First-principles data

When MgLaCu2Ga2 (space group C2/m) is calculated with optPBE-vdW, the D(E) averaged from about 0.4 eV below to about 0.4 eV above EF is 0.581 states/eV per atom.
We ran r²SCAN+D3(BJ)-ATM+SOC on PdIn6 (space group P4/mmm) and found that its D(E) averaged from about 0.4 eV below to about 0.4 eV above EF is 0.430 states/eV per atom.
We ran r²SCAN+SOC on a neutral Ga-on-Mo antisite in MoNi9Ga2 (space group P4/mmm) (simulation box of 48 atoms) and found that its D(E) averaged from about 0.4 eV below to about 0.4 eV above EF is 0.750 states/eV per atom.
We ran PBEsol on a neutral Au vacancy in Au2SnSb2 (space group R-3m) (simulation box of 35 atoms) and found that its D(E) averaged from about 0.4 eV below to about 0.4 eV above EF is 0.488 states/eV per atom.
When a Zr atom occupying a La lattice site in Rb2LaOsO6 (space group Fm-3m) (site fraction 1/4) is calculated with PBEsol, the D(E) averaged from about 0.4 eV below to about 0.4 eV above EF is 0.473 states/eV per atom.
When Au substituting for Si in Heusler MnCo2Si (space group Fm-3m) (1 in 8) is calculated with r2SCAN, the D(E) averaged from about 0.4 eV below to about 0.4 eV above EF is 0.410 states/eV per atom, the spin polarization P close to the Fermi level is 28.74 %, the total spin magnetic moment of the cell is 42.11 Bohr magnetons and the largest local spin magnetic moment μ_spin is 3.300 Bohr magnetons.
We ran r2SCAN on a Mg atom occupying a Ge lattice site in A15 V3Ge (space group Pm-3n) (site fraction 1/8) and found that its D(E) averaged from about 0.4 eV below to about 0.4 eV above EF is 1.192 states/eV per atom.
When a Hg atom occupying a Ga lattice site in MnGa4 (space group R-3m) (site fraction 1/24) is calculated with r2SCAN, the D(E) averaged from about 0.4 eV below to about 0.4 eV above EF is 0.232 states/eV per atom, the total spin magnetic moment of the cell is 0.000 Bohr magnetons and the largest local spin magnetic moment μ_spin is 1.780 Bohr magnetons.
When Al4Zr2C5 (space group C2/m) is calculated with r²SCAN+rVV10, the D(E) averaged from about 0.4 eV below to about 0.4 eV above EF is 0.154 states/eV per atom.
When Si substituting for Ga (4-fold site) in YAu2Ga2 (space group Cmme) (1 in 12) is calculated with HSE06, the D(E) averaged from about 0.4 eV below to about 0.4 eV above EF is 0.352 states/eV per atom.
We ran PBEsol on an In atom occupying an Au lattice site in BaAuSn3 (space group I4mm) (site fraction 1/5) and found that its D(E) averaged from about 0.4 eV below to about 0.4 eV above EF is 0.352 states/eV per atom.
We ran r²SCAN+rVV10 on a neutral Co vacancy (14-fold site) in MnCo3Ga2 (space group Cmmm) (simulation box of 24 atoms) and found that its D(E) averaged from about 0.4 eV below to about 0.4 eV above EF is 0.597 states/eV per atom, its spin polarization P close to the Fermi level is -8.55 %, its total spin magnetic moment of the cell is 23.11 Bohr magnetons and its largest local spin magnetic moment μ_spin is 3.527 Bohr magnetons.